When Pb substituting for Ag in Pt2AgB (P21/m) (1 in 8) is calculated with mBEEF (remark: doubtful: it includes the strain energy of another functional's geometry), the substitutional energy is 0.56 eV.